DFT results

GW (G₀W₀@r2SCAN) gives GaBNP (Pmc2_1) (-1.2% uniaxial strain along [100]) a theoretical E_gap of 1.37 eV.

GGA-PBEsol gives Ti2CN (P3m1) a theoretical E_gap of 0.00 eV.